Simulation summary

Within DFT-HSE06, a (010)-oriented InBiS2 surface in C2/m, No. 12 (slab thickness = 9.3 Å) (remark: doubtful: it includes the strain energy of another functional's geometry) is found to have a γ_surf of 0.36 J m-2. A neutral I vacancy in LiH2SeI in Pmma (40-atom cell) was studied in TM, where its total magnetic moment per cell equals 1 Bohr magnetons and its largest local spin magnetic moment μ_spin equals 0.230 Bohr magnetons. Within DFT-PBEsol, Ga4AlBAs4Sb2 in Cm, No. 8 is found to have an E_f of -0.14 eV/atom. GaAlNAs in Pmn21, No. 31 was studied in OFR2, where its calculated band-gap energy equals 0.00 eV. Within DFT-HSE06, a (11-20)-oriented HfTi2SiC4 surface in P3m1, No. 156 (slab thickness = 8.4 Å) is found to have a γ_surf of 1.87 J m-2. The (110) surface of Ti5Ru4Cu in P4/m (14.4 Å film) was studied in DFT-r2SCAN, where its electronic DOS in a window of about ±0.2 eV centered on the Fermi energy equals 0.689 states/eV per atom. Within DFT-PBEsol, a (11-20)-oriented Ru2Ir2Co surface in R3m, No. 160 (slab thickness = 9.3 Å) is found to have a γ_surf of 3.24 J m-2. Within DFT-HSE06, Cd substituting for Ga in GaAl3Sb4 in P3m1 (1 in 4) is found to have a calculated widest gap in the density of states around EF of 0.920 eV and a calculated energy gap between occupied and unoccupied states of 0.000 eV. Within DFT-r2SCAN, a neutral vacancy on the indium sublattice (4-fold site) in Ni3In7 in Im-3m, No. 229 (periodic cell with 40 atoms) is found to have an average outward movement of the atoms coordinating the defect site of 0.090 Å and a largest host-atom relaxation distance of 0.283 Å. Within PET-OMat-S (machine-learned potential), a neutral In-on-Al antisite (site 2 of 2) in In5Al3N8 in Pm (32-atom cell, from the pure elements) is found to have a formation energy E_f of 3.24 eV. LaNiAs2 in P4/nmm, No. 129 was studied in mBEEF, where its calculated band-gap energy equals 0.00 eV. Within DFT-PBEsol, a substitutional gallium atom (site 6 of 9) in Si in P21/m, No. 11 (1 of 36 replaced) is found to have a ΔE_sub of 0.74 eV.